{"compound": "reaction Hf(N(CH3)2)3(Cp)* → Hf(cyclo[CCHCHCHCH])(N(CH3)2)3* + H* on Si-terminated HfSi(210) (axes b < c < a)", "method": "r2SCAN+rVV10//rev-vdW-DF2", "remark": "this method puts whole depositions too far uphill; an adsorbate's ring lies on the surface, and has nearly left its metal", "ΔE_rxn (species adsorbed separately) [eV]": -1.21}
{"compound": "dissociation of adsorbed N₂O into adsorbed NO and N on the Rh(111) surface precovered with 1.9 MeCp ligands per nm²", "system": "slab cell with a surface area of 1.57 nm²", "method": "RPBE//rev-vdW-DF2", "remark": "not checked against measurements", "ΔE_rxn (species adsorbed separately) [eV]": -1.59}
{"compound": "CH₃CH₂I* → C₂H₅* + I* step on an Ru(0001) slab with 1.9 chd per nm² already adsorbed", "system": "1.59 nm² cell, chd: 1,3-cyclohexadiene", "method": "rev-vdW-DF2", "remark": "not checked against measurements", "ΔE_rxn (species adsorbed separately) [eV]": -1.50}
{"compound": "bond cleavage in BH₃* to yield BH₂* and H* on Mo(110) with an acetylacetonate adlayer of 2.3 ligands nm⁻²", "system": "1.75 nm² cell, acac: acetylacetonate", "method": "optB88-vdW//rev-vdW-DF2", "remark": "not checked against measurements; the layer rearranges into a higher form than its reference, and a lower one may exist; the layer has a lower arrangement that the search missed", "ΔE_rxn (species adsorbed separately) [eV]": 0.19}
{"compound": "the reaction Ti(CH3CH(CH3)O)4* → Ti(CH3CH(CH3)O)3(CH3C(CH3)O)* + H* on Si-terminated C54-TiSi2(111)", "method": "rev-vdW-DF2", "remark": "this method puts whole depositions too far uphill", "ΔE_rxn (species adsorbed separately) [eV]": 0.66}
{"compound": "CH₃NC(CH₃)(O)O* → CH₃NC(CH₃)O* + O* on Cu(111)", "method": "RPBE//rev-vdW-DF2", "remark": "not checked against measurements", "ΔE_rxn (species adsorbed separately) [eV]": -1.53}
{"compound": "the reaction N2H4* → NH2NH* + H* on Ir(211) precovered with 1.6 (Cp) per nm²", "system": "1.82 nm² cell", "method": "rev-vdW-DF2", "remark": "not checked against measurements", "ΔE_rxn (species adsorbed separately) [eV]": -0.70}
{"compound": "*CH₂CHCH₂ → *CH₂CHCH + *H on NiAl(100) (Al-terminated)", "method": "rev-vdW-DF2", "remark": "not checked against measurements", "ΔE_rxn (species adsorbed separately) [eV]": -0.01}